When Li₃SnC₂ (Imm2, No. 44) is calculated with DFT (PBE), the theoretical density is 2.603 g/cm3, the average nearest-neighbor distance is 1.939 angstrom, the lattice constant a is 4.202 angstrom, the unit-cell parameter b is 5.717 angstrom, the unit-cell edge length c is 17.37 angstrom and the average distance from the Sn site to its first coordination shell is 1.989 angstrom.

When LaPd₂P₂ (I4/mmm, No. 139) is calculated with DFT (PBE), the theoretical density is 7.724 g/cm3, the average nearest-neighbor distance is 2.552 angstrom, the lattice constant a is 4.218 angstrom, the unit-cell edge length c is 9.999 angstrom and the mean bond length between the Pd site and its 4 nearest neighbours is 2.511 angstrom. Experiment gives it a = 4.188, c = 9.857 Å (ThCr2Si2 type, X-ray powder diffraction).

When ordered Mg₀.₅Zn₀.₅O (P3m1, No. 156) is calculated with DFT (PBEsol), the theoretical density is 4.273 g/cm3, the average nearest-neighbor distance is 1.971 angstrom, the lattice constant a is 3.265 angstrom, the unit-cell edge length c is 5.124 angstrom and the mean bond length between the Mg site and its 4 nearest neighbours is 1.970 angstrom.

When WRu₃ (Pm3̄m, No. 221) is calculated with DFT (PBEsol), the theoretical density is 14.53 g/cm3, the average nearest-neighbor distance is 2.700 angstrom, the lattice constant a is 3.818 angstrom and the mean bond length between the W site and its 12 nearest neighbours is 2.700 angstrom.

We ran DFT (PBE) on Zn₂Al₂O₅ (P6₃/mmc, No. 194) and found that its theoretical density is 4.626 g/cm3, its average nearest-neighbor distance is 1.937 angstrom, its lattice constant a is 3.116 angstrom, its unit-cell edge length c is 22.60 angstrom and its average distance from the Al site to its first coordination shell is 1.947 angstrom.

We ran DFT (PBE) on WRu₂ (Fd3̄m, No. 227) and found that its theoretical density is 14.31 g/cm3, its average nearest-neighbor distance is 2.655 angstrom, its lattice constant a is 7.102 angstrom and its mean bond length between the W site and its 16 nearest neighbours is 2.977 angstrom.

We ran DFT (PBEsol) on ordered Ga₀.₅Al₀.₅Sb (P3m1, No. 156) and found that its theoretical density is 4.878 g/cm3, its average nearest-neighbor distance is 2.656 angstrom, its lattice constant a is 4.330 angstrom, its unit-cell edge length c is 7.134 angstrom and its mean bond length between the Sb site and its 4 nearest neighbours is 2.659 angstrom.

When Pt2GeSi (Pmm2) is calculated with DFT (PBE), the theoretical density is 11.72 g/cm3, the average nearest-neighbor distance is 2.530 angstrom, the lattice constant a is 2.754 angstrom, the unit-cell parameter b is 3.816 angstrom, the unit-cell edge length c is 6.616 angstrom and the mean bond length between the Pt site and its 8 nearest neighbours is 2.643 angstrom.

When Ag₂Te (I4/mmm, No. 139) is calculated with DFT (PBEsol), the theoretical density is 8.019 g/cm3, the average nearest-neighbor distance is 2.853 angstrom, the lattice constant a is 4.804 angstrom, the unit-cell edge length c is 6.162 angstrom and the minimum Ag–neighbor distance d_min is 2.853 angstrom. When Ag2Te (hessite, P21/c) is measured, the density is 8.5 g/cm³.

We ran DFT (PBE) on AgSi₃ (P6̄m2, No. 187) and found that its theoretical density is 5.071 g/cm3, its average nearest-neighbor distance is 2.761 angstrom, its lattice constant a is 2.761 angstrom, its unit-cell edge length c is 9.527 angstrom and its mean bond length between the Ag site and its 12 nearest neighbours is 2.858 angstrom.

We ran DFT (PBEsol) on BiFeO₃ (R3c, No. 161) (magnetic moments reversed on every other (0001) plane) and found that its theoretical density is 8.521 g/cm3 and its average nearest-neighbor distance is 2.019 angstrom. As measured, BiFeO3 (rhombohedral R3c) has a density of 8.33 g/cm³ (powder, X-ray density, XRD Rietveld).

We ran DFT (PBEsol) on MgMnO₂ (R3̄m, No. 166) (remark: not the ground state) and found that its theoretical density is 4.584 g/cm3, its average nearest-neighbor distance is 2.140 angstrom, its lattice constant a is 3.052 angstrom, its unit-cell edge length c is 14.99 angstrom and its mean bond length between the Mn site and its 6 nearest neighbours is 2.201 angstrom.